Computed values

GeSi5 in P3m1
functional: PBE
effective mass of electrons: 0.30 m₀

In2GeSiO7 in Cm
functional: PBE
effective mass of electrons: 0.30 m₀